Simulation summary

compound	space group	case	method	result
SnAsSe<sub>3</sub>	R3m	-	r2SCAN+rVV10	incompressibility 41 GPa
zinc-blende BAs	-	-	DFT (r2SCAN)	phonon thermal conductivity κ<sub>ph</sub> in the direction where it is highest, from the Boltzmann equation with r2SCAN at room temperature 1408.43 W/mK
Cu<sub>3</sub>AsSe<sub>2</sub>S<sub>2</sub>	Pmn2<sub>1</sub>	temperature: 300	hybrid DFT (HSE06)	c-axis κ<sub>l</sub> at room temperature obtained by solving the BTE at the HSE06 level 2.56 W/mK
MgSnAsP	I212121	-	G₀W₀@r2SCAN (with r2SCAN's spin-orbit coupling added)	calculated minimum direct band gap (G0W0+SOC) 1.79 eV; calculated ΔE<sub>g</sub> (direct minus fundamental, SOC-corrected G0W0) 0.00 eV